Computed values

At the DD-PBE0 on HSE06 geometries level, the Si-Ca pair (Si_{Hf}–Ca_{Hf}) in monoclinic hafnium(IV) oxide (P2_1/c) (charge -1, spin 1/2, about C1 symmetry, nucleus: O with 1 Si at 1.73 Å, 1 Hf at 2.24 Å and 1 Ca at 2.78 Å, with the most spin) (remark: this charge is never the stable one) shows a ¹⁷O hyperfine coupling (Axx + Ayy + Azz)/3 of -67.7 MHz, an anisotropic ¹⁷O hyperfine coupling constant b (A∥ = a + 2b) of -80.5 MHz, an electric quadrupole interaction constant eQV_zz/h of O-17 of 8.13 MHz and a site spin magnetisation (Voronoi-cell integration) of 0.492 electrons.

At the PBEsol on HSE06 geometries level, Y on Al's site next to Zn on Al's site in α-Al2O3 (R-3c) (charge +2, spin 3/2, about C1 symmetry, nucleus: O with 3 Al at 1.87 to 2.01 Å, 4.75 Å from the atom with the most spin) (remark: the ground state is unsure) shows a ¹⁷O hyperfine coupling (Axx + Ayy + Azz)/3 of -7.07 MHz, an anisotropic ¹⁷O hyperfine coupling constant b (A∥ = a + 2b) of -24.7 MHz, an electric quadrupole interaction constant eQV_zz/h of O-17 of -7.09 MHz and a site spin magnetisation (Voronoi-cell integration) of 0.469 electrons.

According to DD-PBE0 on HSE06 geometries, Al on Zr's site next to N on O's site in monoclinic ZrO2 (P21/c) (charge -1, spin 1/2, on the O site with 3 Zr at a mean 2.09 Å, about C1 symmetry, nucleus: O with 1 Al at 1.86 Å and 2 Zr at 2.02 to 2.14 Å, 2.76 Å from the atom with the most spin) (remark: this charge is never the stable one) has a ¹⁷O hyperfine coupling (Axx + Ayy + Azz)/3 of -5.68 MHz, an anisotropic ¹⁷O hyperfine coupling constant b (A∥ = a + 2b) of -2.68 MHz, an electric quadrupole interaction constant eQV_zz/h of O-17 of -0.92 MHz and a site spin magnetisation (Voronoi-cell integration) of 0.015 electrons.